{"formula": "Ba2BiSbO6", "sg": "C2/m", "xc": "PW91", "remark": "doubtful: it includes the strain energy of another functional's geometry", "E − E(Fm-3m) [meV/atom]": -11.39}
{"formula": "tetragonal Li3La", "sg": "P4/mmm", "xc": "PET-OMat-S (machine-learned potential)", "E − E(Fm-3m) [meV/atom]": 73.75}